Computed values

compound  space group  system  theory  remark  result
amorphous Ga-Zn oxide (Ga:Zn = 1:2)  -  Zn atom (bonded to 4 O; 3.03 Å from the defect) at interstitial H (charge -1; as H on metal; nearest metals Zn at 1.6 Å, Zn at 1.7 Å, Ga at 2.7 Å, Zn at 3.0 Å and Ga at 3.5 Å)  r2SCAN meta-GGA  such values missed their lab check; a learned potential made the glass; usually not the lowest form at this charge; includes a lasting rearrangement of the glass  quadrupole coupling C_Q of ⁶⁷Zn -22.1 MHz; field-gradient asymmetry η 0.41
amorphous InGaZnO₄ slab bearing 6.9 OH per square nanometer of surface  -  band of the Ga-O stretch of O bonded to Ga and Si (mixed with the Si-O stretch of O bonded to Ga and Si; 2 modes per cell) at the reacting site after the step O-H* + O-SiH3* → (O)2SiH2* + H2 (earlier: SiH3(NiPr2) binds at O-H and loses NiPr2 as HNiPr2), A_cell = 1.2 nm²  r2SCAN+rVV10  such values missed their lab check in r2SCAN+rVV10; one small patch, and a learned potential made the glass; the product may have lower forms  harmonic wavenumber of the band's lowest mode 536 cm-1; harmonic wavenumber of the band's highest mode 562 cm-1; harmonic wavenumber (as seen by a field normal to the surface) 549 cm-1; harmonic wavenumber (as seen by a field parallel to the surface) 554 cm-1
4H-carborundum  P6₃mc, #186  substitutional gold impurity at the silicon site (AuSi), 4H polytype, charge -2, spin 1/2, on the hexagonal site of Si, about Cs symmetry, nucleus: Si with 4 C at 1.80 to 1.91 Å, 3.07 Å from the atom with the most spin, mean of 2 alike  r2SCAN on HSE06 geometries  -  net spin on the atom (in its Voronoi cell) 0.008 electrons
aluminium nitride  -  lithium–vacancy complex (LiAl–VN), charge -1, atom: Li with 3 N at 1.97 to 1.99 Å, part of the defect  PBEsol ΔSCF on r2SCAN geometries  such values missed their lab check, which had only other elements  core-level Li 1s binding-energy shift (relative to Li on Al's site at charge -2) 0.94 eV
Ge(111) with a single hydrogen atom chemisorbed on each first-layer germanium atom  -  etch step (*Ge)2Ge(OH)2 + H2O(g) + NH3(g) → (*Ge)Ge(OH)3 + *GeH + NH3(g) (H2O breaking the Ge-Ge back bond, with NH3 as the proton's relay; once the site has reacted with 1 H2O), 1.25 nm² slab model  HSE06-D3(BJ)//r2SCAN+rVV10 with a ωB97M-V cluster correction  not checked against measurements  co-adsorption energy of both molecules before reaction (negative if bound) -0.90 eV; reaction energy (from the separated reactants to the separated products) 0.14 eV; reaction energy (from the separated reactants to the adsorbed products, before desorption) -0.04 eV; desorption energy of the gaseous product 0.18 eV
one NO molecule on free-standing graphene with a six-atom hole (one ring) whose 6 rim atoms are replaced by O  -  in its physisorption well on the way in  rev-vdW-DF2 on r2SCAN+rVV10 geometries  -  net spin moment 1 μB
bare Ru(0001)  -  band of the bend of CH bonded to two C, Pt and Ru (the highest in wavenumber of 8 such; one mode per cell) at the reacting site after the step Pt(MeCp)Me3 → C9H15Pt* + H* (Pt(MeCp)Me3 dissociates at a C-H bond of the ring's methyl), 1.0 nm² cell  r2SCAN+rVV10  not checked against measurements; the product may have lower forms  infrared intensity (per cell, field normal to the surface) 1.3 km/mol
titanium disilicide  Fddd, #70  migration of the rhenium interstitial, axes labelled in order of increasing length, a to c  r2SCAN meta-GGA  -  Bader charge of Re (at the transition state) -1.73 e; magnetic moment of Re (at the transition state) 0 μB; relaxation volume (at the transition state) 28.9 Å³; shortest Re-Si distance (at the transition state) 2.30 Å; shortest Re-Ti distance (at the transition state) 2.58 Å
Cu  Fm-3m  solute Ge on the (100) surface, unreconstructed, with the step along [011], on the vicinal (9 -1 1) surface with terraces 11.4 Å wide, one Ge per 7.6 Å of step, with Ge in place of a top-layer Cu atom in the terrace's middle  DFT (PBEsol)  converged only to about 0.04 eV  change in the work function from the clean surface's 0.02 eV
amorphous In-Ga-Zn oxide (In:Ga:Zn = 1:1:2)  -  O atom (of a hydroxyl; neighbours Ga at 1.87 Å (which has 4 O), In at 2.16 Å (5 O); H at 1.006 Å; 1.01 Å from the defect) at interstitial H (charge +1; as a hydroxyl; nearest metals Ga at 2.5 Å, Zn at 2.6 Å, Ga at 2.7 Å, In at 2.7 Å and In at 2.8 Å), 1 eV broadening, energy scale calibrated to ZnO's measured peak  r2SCAN with half a core hole  not checked against measurements; a learned potential made the glass; includes a lasting rearrangement of the glass  peak cross-section of the O K-edge absorption (1st of 3 peaks) 0.75 Mb; peak cross-section of the O K-edge absorption (2nd of 3 peaks) 0.77 Mb; peak cross-section of the O K-edge absorption (3rd of 3 peaks) 1.46 Mb
amorphous SiO₂ slab bearing 4.1 OH per square nanometer of surface  -  band of the Si-O stretch of OH bonded to Si (mixed with the bend of OH bonded to Si; motion of the slab's own bonds; the highest in wavenumber of 3 such; one mode per cell) at the reacting site before the step O-H* + O-SiMe2(NMe2)* → (O)2SiMe2* + HNMe2 (earlier: SiMe2(NMe2)2 binds at O-H and loses NMe2 as HNMe2), A_cell = 1.5 nm²  r2SCAN+rVV10  one small patch, and a learned potential made the glass  mean length of the stretching bonds 1.601 Å; Cartesian force constant between the bond's two atoms (along the bond) 30.9 eV/Å²; share of the named motion in the band 42 %
the reaction SiFI2* → SiI2* + F* on Co/Si-terminated CoSi2(110)  -  -  harmonic transition-state theory on r2SCAN+rVV10//rev-vdW-DF2  the same calculation in rev-vdW-DF2 missed its lab check on barriers; an adsorbate has partly split  log10 of the backward rate constant in s⁻¹ (300 °C, per site at unit coverages) 7.7
surface decomposition of Al(CH₂CHCH₂)I* to Al(CH₂CHCH₂)* + I* on the Al termination of NiAl(100)  -  -  optB88-vdW//rev-vdW-DF2  this method puts whole depositions too far uphill  reaction energy (each species adsorbed separately) -0.23 eV
a shorted capacitor of wurtzite AlN (0001) between Ru(0001) electrodes  -  8 cation planes thick, hcp Ru strained to fit the film, abrupt single-domain model, with 1/3 N removed for each outermost cation at its top interface, polarized toward the top interface, at the interface that the polarization points toward  r2SCAN+rVV10  not checked against measurements; the film reconstructed here  distance from the film's outermost cations to the electrode's first plane 2.07 Å; buckling of the electrode's first plane 0.07 Å; Bader charge of the nearer half of the electrode -11.22 e/nm²; mean Bader charge of the film's outermost N -2.47 e; greatest height of the film's N beyond its outermost cations -1.10 Å
amorphous mixed oxide of indium, gallium and zinc in the atomic proportions 3:2:1  -  mean spectrum of 8 random O atoms, sample 8, generated by quenching, no defect introduced, smeared by 1 eV, energy axis anchored to the peak position measured for ZnO  r2SCAN with half a core hole  not checked against measurements; a learned potential made the glass  peak cross-section of the O K-edge absorption (the only peak) 1.02 Mb
indium-doped GaN, hexagonal BN-like polymorph with planarity enforced, 8.33% cation-site doping  -  in-plane lattice fixed to that of wurtzite (0001) at +2% biaxial strain, one Ga₄₄In₄N₄₈ special quasirandom structure  r2SCAN+rVV10  not checked against measurements  energy relative to the wurtzite film 470.7 meV per formula unit
monoclinic gallium sesquioxide  -  carbon–iron complex (CO–FeGa), charge +3, spin 2, on the Ga site with 6 O at a mean 2.00 Å and the O site with 3 Ga at a mean 1.87 Å, about Cs symmetry, nucleus: Ga with 4 O at 1.79 to 1.92 Å, 2.8 Å from the atom with the most spin, mean of 2 alike  HSE06 hybrid DFT  the isotropic part lacks core polarization  principal ⁶⁹Ga hyperfine value (smallest in size) 0.57 MHz; principal ⁶⁹Ga hyperfine value (middle in size) 0.67 MHz; principal ⁶⁹Ga hyperfine value (largest in size) 2.83 MHz
Be1 Cu1  Pm3̄m, #221  under [110] uniaxial tensile stress  r2SCAN meta-GGA  not checked against measurements; in r2SCAN an instability sets in before the peak  engineering tensile strain at the peak stress 22.5 %
all-amorphous Al₂O₃-on-In₃GaZn₂O₈ stack  -  O atom (bonded to 1 C at 1.30 Å and 1 In at 2.22 Å with an angle of 110°; bonded to the added C; 1.4 Å into the amorphous In3GaZn2O8 from the interface) at C on O's site with added H (charge +7; 0.6 Å into the amorphous In3GaZn2O8 from the interface) in a stack  HSE06 ΔSCF  atoms' shifts narrowly missed their lab check; one small model of the interface; includes a wider rearrangement of the stack; an unsure alignment; atoms move off their sites  core-level O 1s binding-energy shift (relative to the same atom without the defect) 2.45 eV
intermediate (INT) along the aqueous-phase pathway for Al–O bond breaking by the H₂PO₄⁻ anion in the Al(OH)₂(H₂O)-OAl(OH)₂(H₂O) cluster model of Al₂O₃  -  3 further explicit waters, etchant at 1 mol/L, a path on which the metal first binds the new group; at this point: with the bond whole and a new group other than water on the metal  ωB97M-V/SMD//B3LYP-D4  -  Al-O Wiberg bond order (bond to the leaving group) 0.36
β-Si₃N₄(101̄0) with NH₂ and NH coverages of 4.5 and 4.5 nm⁻²  -  band of the rock of CH3 bonded to Si (mixed with the antisymmetric Si-C stretch of CH3 bonded to Si; the 2nd highest in wavenumber of 3 such; 2 modes per cell) at the reacting site after the step N-H* + SiMe3(NMe2) → N-SiMe3* + HNMe2, A_cell = 1.3 nm²  r2SCAN+rVV10  such values missed their lab check in r2SCAN+rVV10; the product may have lower forms  harmonic wavenumber (intensity-weighted mean) 775 cm-1; harmonic wavenumber with D in place of H 639 cm-1
a-InGaO (In:Ga = 1:5)  -  O atom (bonded to 2 Ga at 1.79 to 1.80 Å), sample 3, generated by quenching, no defect introduced  LAK on r2SCAN geometries  such values missed their lab check; a learned potential made the glass  quadrupole coupling C_Q of ¹⁷O -6.55 MHz
aqueous cleavage of the Si-N bond of Si(SiH3)2(NH2)-NHSiH3 (a cluster model of silicon-rich nitride) by water (helped by H3PO4)  -  associative pathway, 3 additional explicit waters, etchant concentration 1 mol/L  ωB97M-V/SMD//B3LYP-D4  this method missed its lab check  Gibbs energy of the reactant complex relative to the separated reactants (25 °C) 1.2 kJ/mol; Gibbs energy of the first intermediate relative to the separated reactants (adduct, 25 °C) -9.5 kJ/mol; Gibbs energy of the second transition state relative to the separated reactants (H transfer, 25 °C) 4.7 kJ/mol; Gibbs energy of the second intermediate relative to the separated reactants (adduct, 25 °C) -26.4 kJ/mol; Gibbs energy of the third transition state relative to the separated reactants (Si-O forms, 25 °C) 9.4 kJ/mol; Gibbs energy of the third intermediate relative to the separated reactants (adduct, 25 °C) 4.1 kJ/mol
polar orthorhombic Hf₀.₅Zr₀.₅O₂ whose cation sites are 6.25% Gd and 3.12% Si, with 1.56% of the O sites vacant to compensate  -  zero stress, single Zr₁₅Hf₁₄Gd₂SiO₆₃ SQS, single domain, axis 1 ∥ long axis, axis 3 ∥ P (fluorite reference)  DFT-LDA  not checked against measurements  piezoelectric constant d33 -1.6 pm/V; piezoelectric constant d31 0.6 pm/V; piezoelectric constant d32 -2.4 pm/V; piezoelectric constant d15 3.2 pm/V; piezoelectric constant d24 12.9 pm/V; piezoelectric constant d33,f of a clamped film (along c) -2.24 pm/V
amorphous mixed oxide of indium, gallium and zinc in the atomic proportions 2:1:2  -  O atom (of those within 4 Å) whose 1s level changes most at an O vacancy holding one H (charge -1; with two electrons trapped on metals)  r2SCAN ΔSCF  not checked against measurements; a learned potential made the glass; without the cell's charged background, about 0.2 eV higher per unit of positive charge; most sites may ionize in a larger cell; some sites aren't minima in HSE06; some sites include a lasting rearrangement of the glass; most sites are probably less stable than at charge +1  core-level O 1s binding-energy shift (relative to its element's mean in the defect-free film, mean over 25 sites) -0.14 eV; core-level O 1s binding-energy shift (relative to its element's mean in the defect-free film, lowest of 25 sites) -0.92 eV; core-level O 1s binding-energy shift (relative to its element's mean in the defect-free film, highest of 25 sites) 1.08 eV; core-level O 1s binding-energy shift (relative to its element's mean in the defect-free film, mean over the 3 sites where it's bonded to 3 In and 1 Zn) 0.41 eV; core-level O 1s binding-energy shift (relative to its element's mean in the defect-free film, mean over the 3 sites where it's bonded to 1 In, 1 Ga and 1 Zn) -0.27 eV; core-level O 1s binding-energy shift (relative to its element's mean in the defect-free film, mean over the 3 sites where it's bonded to 1 In and 2 Zn) -0.52 eV
Si(110) terminated with one F per outermost Si atom  -  etch step (*Si)SiF3 + Br(g) → *Si• + SiBrF3(g) (Br• breaking the last Si-Si back bond; once the site has reacted with 2 F2), A = 1.25 nm² per surface cell  r2SCAN+rVV10  -  zero-point correction to the activation barrier (from the adsorbed state) -0.02 eV
breakdown of CHOH already adsorbed on Hf/N-terminated HfN(100) into CH* and OH*  -  -  rev-vdW-DF2  -  C-O distance in the transition state (breaking bond) 1.80 Å; magnitude of the transition state's imaginary frequency (rigid slab) 346 cm-1; net Bader charge on the adsorbate in the transition state -0.46 e; zero-point correction to the forward barrier 0.01 eV
interstitial O near the interface of amorphous SiO2 on amorphous InGaZnO4 (model 2)  -  4.0 Å into the amorphous InGaZnO4 from interface 2, bonded to 2 In + 1 Zn at charge +2, bonded to 2 In + 1 Zn at charge -2, Fermi level at the VBM of amorphous InGaZnO4, against O2 molecules  HSE06 hybrid DFT  one site in one model; the defect moves or rebonds away from this site; not checked against measurements  formation energy (charge +2) -1.11 eV; formation energy (charge +1) -0.68 eV; formation energy (charge 0) 0.51 eV
surface reaction SiH₃CH₃_ad → SiH₂CH₃_ad + H_ad on Si-terminated TaSi₂(101̄2) in the presence of 9.2 coadsorbed Cl per nm²  -  lateral cell area: 1.53 nm²  harmonic transition-state theory on r2SCAN+rVV10//rev-vdW-DF2  the same calculation in rev-vdW-DF2 missed its lab check on clean surfaces' barriers; the surface itself rearranges; the layer has a lower arrangement that the search missed; the layer rearranges into a higher form than its reference, and a lower one may exist; may include a further rebuilding of the surface; the layer is metastable  log10 of the forward rate constant in s⁻¹ (200 °C) -0.4; log10 of the forward rate constant in s⁻¹ (300 °C) 1.4; log10 of the forward rate constant in s⁻¹ (400 °C) 2.7
Si(001) surface covered with SiO₂  -  Si dangling bond (backed by three Si, a centre of the Pb family) near the interface, 0.9 Å into the Si from interface 1, total charge 0, reaction: Si-H + HF → Si-F + H2  RPBE  one path at one site in one model; not checked against measurements  energy of the initial state relative to the neutral passivated site alone and HF in the gas 0.52 eV; energy of the transition state relative to the neutral passivated site alone and HF in the gas 1.76 eV; energy of the final state relative to the neutral passivated site alone and HF in the gas -0.36 eV; reaction energy from separated reactants to separated products -0.75 eV
fluorinated wz-ZnO(101̄0), 11.9 F nm⁻²  -  ligand transfer F* + HI → I* + HF, which hands I to a top Zn atom (originally bonded to 4 F and 1 O), A = 1.34 nm² per surface cell  ωB97M-V//r2SCAN+rVV10  r2SCAN+rVV10 missed its lab check on barriers; a more strongly bound state lies off this path; the surface is metastable, as it has a lower form  overall barrier (largest rise from any state to a later one, desorption included) 0.20 eV
Si₀.₅Ge₀.₅(100) p(2×2) buckled-dimer surface with 3.3 Cl atoms nm⁻² adsorbed on the initially clean surface  -  removal of one surface atom as GeCl4(g), A = 1.23 nm² per surface cell  r2SCAN+rVV10  not checked against measurements; an upper bound; one random arrangement of the alloy  removal energy (at the easiest site found, with any ligands taken from the surface) 6.75 eV